Computed values

Q: What does GGA-PBEsol give for the band of the Si-H stretch of SiH bonded to Ge and two Si (one mode per cell) at the reacting site after the step SiH3CH3(g) → SiH2CH3* + H* (at the two atoms of one dimer (bare Si and bare Ge)) on clean Si(001)-2×1 (2.4 nm² cell) (remark: the product may have lower forms)?
A: The mean bond length ⟨r⟩ of the stretching bonds is 1.508 Å.